DFT results

With r2SCAN+rVV10, we obtain for the (010) surface of GeSc2SeTe3 (space group Imm2) (14.5 Å film) an ionization energy of 4.62 eV.
Calculations on a (100)-oriented surface of Ga₃AsSb₂ (space group I-4m2, tetragonal) (8.4 Å slab) with PBE+D3(BJ) yield an ionization energy of 4.50 eV.
With HSE06@PBE, we obtain for the (110) surface of MgTa2O6 (space group Pmn21) (8.9 Å film) an ionization energy of 9.51 eV.
Calculations on a (110)-oriented surface of zincblende AlP (space group F-43m, cubic) (11.7 Å slab) with TPSS yield an ionization energy of 5.80 eV.
With DFT-r2SCAN, we obtain for an isolated sheet of PtHfSSe₃ (space group Pm, monoclinic) (2-layer slab) (remark: doubtful) an ionization energy of 5.48 eV.
Experiment gives SiO2 (amorphous) an ionisation energy of 9.4 eV. Calculations on a (110)-oriented surface of stishovite (SiO₂) (14.8 Å slab) with DFT-PBEsol yield an ionization energy of 7.91 eV.
With DFT-PBEsol, we obtain for a (100)-oriented surface of GaIn₂As₃ (space group I-4m2, tetragonal) (6.3 Å slab) an ionization energy of 4.87 eV.
Calculations on a (010)-oriented surface of VNbO₅ (space group Cm, monoclinic) (5.6 Å slab) with SCAN yield an ionization energy of 7.53 eV.
With PBE+D3(BJ), we obtain for an isolated sheet of PtPBr (space group P3m1, trigonal) (2-layer slab) (remark: doubtful) an ionization energy of 5.18 eV.
Calculations on an isolated sheet of CdBrI (space group P3m1, trigonal) (4-layer slab) with HSE06@PBE (remark: doubtful) yield an ionization energy of 7.08 eV.
Experiment gives SnO (P4/nmm) an ionisation energy of 4.65 eV (film, p-type, measured in air, photoelectron spectroscopy in air). Calculations on an isolated sheet of SnO (space group Pmn2₁, orthorhombic) (4-layer slab) with PBE+D3(BJ) yield an ionization energy of 4.89 eV.
In experiments on CdTe (F-43m), the ionisation energy is 5.72 eV. With HSE06@PBE, we obtain for the (10-10) surface of wurtzite CdTe (space group P63mc) (12.1 Å film) an ionization energy of 5.73 eV.